DFT results

| Compound | Symmetry | Functional | Remark | ω_max(Γ) [1/cm] |
|---|---|---|---|---|
| Ti₆C₂O | P4₂/mnm, tetragonal | MACE-MPA-0 (machine-learned potential) | without LO-TO splitting | 606 |
| MnFeS₃ | P2₁/m, monoclinic | r²SCAN | doubtful; without LO-TO splitting | 354 |
| Co5InAl4 | P4/mmm | PBEsol | without LO-TO splitting | 416 |
| Sr6PtBi2 | P-62m | PET-OMat-S (machine-learned potential) | without LO-TO splitting | 140 |
| Sr₄Ca₃Zn₂ | C2/m, monoclinic | PBEsol | without LO-TO splitting | 164 |
| Ba₂PtSi | Amm2, orthorhombic | PET-OMat-S (machine-learned potential) | without LO-TO splitting | 311 |
| BeZnTe₂ | Pmc2₁, orthorhombic | PBEsol | without LO-TO splitting | 474 |
| Cd4ZnSeTe4 | Cm | PBEsol | without LO-TO splitting | 201 |
| AgAs₂ | P2₁/c, monoclinic | PBEsol | without LO-TO splitting | 264 |
| TlHBr2 | I4/mcm | SevenNet-0 (machine-learned potential) | without LO-TO splitting | 602 |
| Pt₅Sn | C2/m, monoclinic | PBEsol | without LO-TO splitting | 185 |
| RhNi₄ | I4/m, tetragonal | PET-OMat-S (machine-learned potential) | without LO-TO splitting | 250 |
| LaY₂In₆ | P6/mmm, hexagonal | PBEsol | without LO-TO splitting | 185 |
| Ni₈P | I4/mmm, tetragonal | r²SCAN | doubtful; without LO-TO splitting | 296 |
| BaMg₂Ag₄Zn | R3̄m, rhombohedral | PET-OMAD-S (machine-learned potential) | without LO-TO splitting | 247 |
| TaCoNi | I4mm, tetragonal | EAM (force field) | doubtful: it relaxed to a cell whose proportions differ from the given one's by over 8%; without LO-TO splitting | 248 |
| TlCoBiCl₆ | P312, trigonal | PBEsol | without LO-TO splitting | 253 |
| Zr₂Ni₂In | Cmmm, orthorhombic | PBEsol | without LO-TO splitting | 261 |
| Y2AgSe | Cmcm | PET-OMat-S (machine-learned potential) | without LO-TO splitting | 195 |
| IrGaGe2 | Cmcm | MACE-MPA-0 (machine-learned potential) | without LO-TO splitting | 219 |
| Eu₅Pd₂ | C2/c, monoclinic | PET-OMat-S (machine-learned potential) | without LO-TO splitting | 110 |
| CaY₂O₂ | I4/mmm, tetragonal | SevenNet-0 (machine-learned potential) | doubtful: it relaxed to a cell whose proportions differ from the given one's by over 8%; without LO-TO splitting | 442 |
| ordered AlP₀.₄As₀.₆ | C2, monoclinic | PET-MAD-S 1.6 (machine-learned potential) | without LO-TO splitting | 414 |
| HfTiSi | P4/nmm, tetragonal | PBEsol | without LO-TO splitting | 366 |